First-principles data

## Zr4GaSnN2 in P-6m2, neutral Zr interstitial, 32-atom cell, from the pure elements
r2SCAN-L results
remark: doubtful: it includes the strain energy of another functional's geometry
energy of formation: 1.8 eV

## Ni6GaAl5 in Cmmm, neutral antisite gallium on the nickel sublattice (next to 6 Al and 2 Ga), 36 atoms per supercell, pure elements as reference
GGA-PBEsol results
energy of formation: 1.7 eV

## YPt4GaAl2 in R-3m, neutral yttrium vacancy, 32 atoms per supercell, pure elements as reference
TM results
remark: doubtful: it includes the strain energy of another functional's geometry
energy of formation: 5.8 eV

## BaY2O4 in Fd-3m, neutral Y interstitial, 28-atom cell, from the pure elements
WC results
remark: doubtful: it includes the strain energy of another functional's geometry
energy of formation: 2.5 eV

## InAl5P3Sb3 in P3m1, neutral Sb vacancy (site 1 of 3), 48-atom cell, from the pure elements
PET-OMat-S (machine-learned potential) results
energy of formation: 0.8 eV

## CaLaAuCu in F-43m, neutral antisite gold on the lanthanum sublattice, 32 atoms per supercell, pure elements as reference
r2SCAN meta-GGA results
remark: doubtful
energy of formation: 1.5 eV

## Au4ZnGe in Fddd, neutral antisite gold on the zinc sublattice, 36 atoms per supercell, pure elements as reference
GGA-PBEsol results
energy of formation: 0.5 eV

## TiTaSi4 in F222, neutral titanium vacancy, 36 atoms per supercell, pure elements as reference
r2SCAN meta-GGA results
energy of formation: 4.0 eV

## CsRbNa2Se2 in P4mm, neutral antisite sodium on the rubidium sublattice, 24 atoms per supercell, pure elements as reference
GGA-PBEsol results
energy of formation: 0.6 eV

## WPt6Ag in P4/mmm, neutral tungsten vacancy, 32 atoms per supercell, pure elements as reference
PET-MAD-S 1.6 (machine-learned potential) results
energy of formation: 1.4 eV

## Cd8S3Se5 in P3m1, neutral sulfur vacancy (site 3 of 3), 48 atoms per supercell, pure elements as reference
DFT-LDA results
remark: doubtful: it includes the strain energy of another functional's geometry
energy of formation: 3.3 eV

## Ba2MgCu2 in P4/mbm, neutral Cu vacancy, 40-atom cell, from the pure elements
r2SCAN meta-GGA results
remark: doubtful: the cells may differ in a second way, such as a distortion that only some of them made, so their differences needn't come from the stated change
energy of formation: -0.3 eV

## MoCoNi2Si5 in I-4m2, neutral antisite molybdenum on the cobalt sublattice, 45 atoms per supercell, pure elements as reference
r2SCAN meta-GGA results
energy of formation: 2.2 eV

## SnGe11 in Pmm2, neutral germanium interstitial, 24-atom cell, Ge-rich growth conditions
r2SCAN+rVV10 results
remark: doubtful: it includes the strain energy of another functional's geometry
energy of formation: 3.8 eV

## La2Rh3GaSi4 in P-4m2, neutral silicon vacancy (site 3 of 3), 30 atoms per supercell, pure elements as reference
HSE06 hybrid DFT results
remark: doubtful: it includes the strain energy of another functional's geometry
energy of formation: 2.3 eV

## SrPdP in P-6m2, neutral hydrogen interstitial, 24 atoms per supercell, pure elements as reference
rSCAN results
remark: doubtful: it includes the strain energy of another functional's geometry
energy of formation: 0.2 eV